| compound | system | method | remark | result |
|---|---|---|---|---|
| gaseous SiMe3(NHMe) | name: trimethyl(methylamino)silane | ωB97M-V without VV10//ωB97X-D3(BJ) | - | dipole moment 0.59 D |
| polar orthorhombic (Pca21) Hf0.5Zr0.5O2 with Be on 3.12% of the cation sites and compensating vacancies on 1.56% of the O sites | stress-free, one quasi-random Zr16Hf15BeO63 cell | r2SCAN+rVV10 | - | volume per cation site 33.56 Å³; mean polar displacement of the anions from their fluorite sites 0.236 Å |
| Mo(110) (clean surface) | C atom (bonded to H and 2 C, and to Mo of the surface; C-C 1.44 to 1.46 Å, C-surface Mo 2.46 Å) of intact adsorbed PhSH, adsorbate coverage of 0.89 per nm² | RPBE ΔSCF on r2SCAN+rVV10 geometries | its lab check passed, but had no case like this; at best metastable, as a reacted form is lower | core-level C 1s binding energy (from the Fermi level, calibrated to one measured line) 284.85 eV |
| am-InGaZnO4 | O atom (bonded to 1 In, 1 Ga and 1 Zn; 3.38 Å from the defect) at interstitial H (charge -1; as a hydroxyl; nearest metals Ga at 2.5 Å, Ga at 2.5 Å, Zn at 2.6 Å, Zn at 3.0 Å and In at 3.3 Å) | LAK on r2SCAN geometries | such values missed their lab check; a learned potential made the glass; it may ionize in a larger cell; metals trap two of the electrons, and in HSE06 such forms are almost never as stable as charge +1; includes a lasting rearrangement of the glass | quadrupole coupling C_Q of ¹⁷O 4.82 MHz |
| OH-terminated amorphous Al2O3 (7.2 OH nm⁻²) | C atom (bonded to H and 2 O) of intact adsorbed HCOOH, adsorbate coverage of 0.90 per nm² | HSE06 ΔSCF on r2SCAN+rVV10 geometries | one small patch, and a learned potential made the glass; the surface is metastable, as it has a lower form; at best metastable, as a reacted form is lower; less sure, as electrons probably drifted into a level that the hole pulls down | core-level C 1s binding energy (from the vacuum level of the adsorbate-free surface, calibrated to one measured line) 295.37 eV |
| interfacial P at coincident Ru(0001)/3C-SiC(111) (Si-terminated) | solute coverage 1 atom per 0.76 nm², 4:3 coincidence cell, 30° rotation, SiC strained 1.4% and 1.4% | RPBE | not checked against measurements; an idealized interface, with no sites tried inside the SiC | segregation energy from a substitutional site in bulk Ru (negative if bound) (most stable site) -0.94 eV |
| one V adatom on free-standing monolayer 1H-MoS2 carrying a columnar O double substitution of S | - | rev-vdW-DF2 on r2SCAN+rVV10 geometries | the same calculation in r2SCAN+rVV10 missed its lab check; a lower state that displaces an atom of the sheet isn't counted | binding energy (at its deepest site, against the free atom, positive if bound) 2.94 eV; energy relative to an adatom on the pristine sheet (at its deepest site) -0.28 eV |
| one absorbed water molecule (undissociated or split into a hydroxyl pair) in an amorphous oxide with cation ratio In:Ga:Zn = 3:1:2 | at a site beside a void where it rests at charge 0 as two hydroxyls, with O bonded to Zn at 2.06 Å, In at 2.14 Å, and O bonded to Ga at 1.96 Å, In at 2.34 Å | HISS | a learned potential made the glass; not checked against measurements, and a related check on crystals missed; one site in one model | energy as two hydroxyls less that as the whole molecule -0.29 eV |
| the reaction Ta(NH3)Cp(CO)2* → Ta(NH3)Cp(CO)* + CO* on N-terminated ε-TaN(10-11) | - | harmonic transition-state theory on rev-vdW-DF2 | this method missed its lab check on barriers; a bond is so stretched that an adsorbate may be little more than its pieces; a pose with a barely broken bond is lower; the barrier may be far too high, as the path may not begin at the reactant's lowest pose; an earlier saddle may be higher | log10 of the forward rate constant in s⁻¹ (200 °C) 10.0; log10 of the forward rate constant in s⁻¹ (300 °C) 10.4; log10 of the forward rate constant in s⁻¹ (400 °C) 10.8 |
| the gas-phase dissociative ionization e⁻ + CH3CHF2 → CHF2CH2⁺ (rearranged) + H + 2 e⁻ | parent molecule: 1,1-difluoroethane | r2SCAN-D4//ωB97X-D3(BJ) | - | thermochemical threshold energy at 0 K 11.81 eV |
| the gas-phase dissociative ionization e⁻ + BiMe → Bi + CH3⁺ + 2 e⁻ | - | ωB97M-V//ωB97X-D3(BJ) | not checked against measurements | thermochemical threshold energy at 0 K 11.56 eV |
| V_O defect in the interface region of a-HfO2 on a-InGa3Zn2O8 | 1.0 Å into the amorphous HfO2 from interface 1, total charge 0, reaction: the O vacancy + H2 → 2 H on its cations | HISS | one path at one site in one model; the H2 is bound to the site; an end point may not be fully relaxed; the path dips below its end; not checked against measurements | energy of the final state relative to the neutral site alone and H2 in the gas -1.61 eV |
| fluorinated wurtzite ZnO (10-10) surface with an F coverage of 11.9 nm⁻² | reaction Zn(NMe3)* + 2 F* → Zn vacancy + ZnF2(NMe3)(g) at a top Zn atom (originally bonded to 4 F and 1 O), A = 1.34 nm² per surface cell | ωB97M-V//r2SCAN+rVV10 | not checked against measurements; a state may be metastable; the surface is metastable, as it has a lower form | desorption energy of the etch product 2.83 eV |
| Ge (Fd-3m) with N on 1.56% of the Ge sites (6.8×10²⁰ cm⁻³) | periodic array of neutral dopants, at the undoped r2SCAN lattice, no spin-orbit coupling, conduction band edge taken at L | LAK on r2SCAN geometries | not checked against measurements; one dopant per cell can't show mixed charge states | number of free carriers per dopant in the host's bands 0.00 |
| the reaction CH3C(CH)NC(CH3)(O)O* → CH3C(CH)N* + CH3C(O)O* on Cu(111) | - | harmonic transition-state theory on r2SCAN+rVV10//rev-vdW-DF2 | the same calculation in rev-vdW-DF2 missed its lab check on barriers | log10 of the forward rate constant in s⁻¹ (200 °C) 10.1; log10 of the forward rate constant in s⁻¹ (300 °C) 10.6; log10 of the forward rate constant in s⁻¹ (400 °C) 11.0; log10 of the backward rate constant in s⁻¹ (300 °C, per site at unit coverages) 1.4 |
| rearranged form of fluorinated β-Ga2O3(010), with terminal F and bridging F, after replacing 2.2 O per nm² by 2 F each | A = 1.37 nm² per surface cell | HSE06//r2SCAN+rVV10 | a rebuilt layer, which a real surface needn't reach | highest occupied level of the slab's upper half (relative to vacuum) -10.70 eV; lowest unoccupied level of the slab's upper half (relative to vacuum) -5.24 eV |
| clean AlN(10-10) surface with an adsorbed Rh_5 cluster | no chemical reaction with the support | rev-vdW-DF2 | the same calculation in r2SCAN+rVV10 missed its lab check; a larger cell may hold a lower, longer shape | energy of the heaped or upright form less the flat-lying form 0.14 eV |
| amorphous TiO2 with 4.1 OH per nm² | reaction [C2H3O2]* + Hf(NMe2)4 → NMe2* + [C2H3O2]Hf(NMe2)3* (Hf(NMe2)4 = tetrakis(dimethylamido)hafnium) at a full inhibitor layer of acetic acid (bound by AcOH + OH* → C2H3O2* + H2O; 4.1 per nm²), less one molecule per cell,, 1.46 nm² cell, gas at 10 Pa | transition-state theory on rev-vdW-DF2//r2SCAN+rVV10 | not checked against measurements; one patch of a glass that a learned potential made; other bonds change too; the product can fall back, so it assumes a further step that takes 1 s; with estimated vibrations | log10 of the net rate per site in s⁻¹, ignoring competing reactions (150 °C) -7.8; log10 of the net rate per site in s⁻¹, ignoring competing reactions (250 °C) -10.0; log10 of the net rate per site in s⁻¹, ignoring competing reactions (350 °C) -11.4 |
| Hf0.5Zr0.5O2 in the polar orthorhombic Pca2_1 structure with Al replacing 12.5% and Ge replacing 6.25% of the cations, charge-balanced by vacancies on 3.12% of the O sites | 0 GPa, Hf13Zr13Al4Ge2O62 quasirandom supercell, single configuration | DFT-LDA | not checked against measurements; the polar phase is strongly distorted | lattice constant a 5.203 Å; lattice constant b 4.929 Å; lattice constant c 5.004 Å |
| clean Si0.25Ge0.75(001)-2×1 | band of the rock of SiH3 bonded to Si (2 modes per cell) at the reacting site after the step Si2H6(g) → Si2H5* + H* (at the two atoms of one dimer (bare Si and bare Si)), A_cell = 2.5 nm² | DFT (PBEsol) | the product may have lower forms | harmonic wavenumber (intensity-weighted mean) 499 cm-1 |
| gas-phase ion-pair formation e⁻ + SiMeBr3 → SiBr3⁻ + CH3⁺ + e⁻ | - | r2SCAN-D4//ωB97X-D3(BJ) | not checked against measurements | thermochemical threshold energy at 0 K 10.75 eV |
| CClI⁺ formation from gas-phase CFClI (e⁻ + CFClI → CClI⁺ + F + 2e⁻) | - | B2GP-PLYP-D3(BJ)//ωB97X-D3(BJ) | not checked against measurements | thermochemical threshold energy at 0 K 12.70 eV |
| reaction of [Au(H2O)4]³⁺ with C6H5N3 in water to yield [Au(C6H5N3)(H2O)3]³⁺ and H2O | ligand, in any protonation state: benzotriazole | DLPNO-CCSD(T)/CBS//B3LYP-D4 plus ωB97M-V/SMD solvation with no outer waters | the same calculation in ωB97M-V/SMD missed its lab check; the method's mean absolute error on like measurements is 9.5 log units | log10 of the binding constant at 25 °C 13.5 |
| first-order saddle point on the gas-phase protolysis pathway from Co(CH2CHCH2)(CO)3 + HCOOH to Co(HCOO)(CO)3 + CH3CHCH2 | S = 0 pathway | ωB97X-D3(BJ) | - | Co-C distance (breaking bond) 2.11 Å; Co-C Mayer bond order (breaking bond) 0.78; H-O distance (breaking bond) 1.31 Å; H-O Mayer bond order (breaking bond) 0.36; Co-O distance (forming bond) 2.16 Å; Co-O Mayer bond order (forming bond) 0.31 |